Task: estimate the r2SCAN with a full core hole result for an O atom (neighbours Ga at 1.87 Å (which has 4 O), Ga at 1.91 Å (5 O), Zn at 2.15 Å (4 O), Zn at 2.24 Å (3 O); 3.17 Å from the defect) at an O vacancy (charge 0; the missing O was bonded to 1 Ga and 3 Zn; nearest metals Ga at 1.6 Å, Zn at 1.8 Å, Zn at 1.8 Å, Zn at 3.1 Å and Ga at 3.4 Å) in amorphous InGaZnO4 (cooled at 3 K/ps) (remark: such values missed their lab check; a learned potential made the glass).
Answer: ΔE_onset (O K-edge XAS, relative to the same atom without the defect) 0.02 eV and change in oxygen K-edge X-ray absorption centroid energy from that of the same atom without the defect -0.01 eV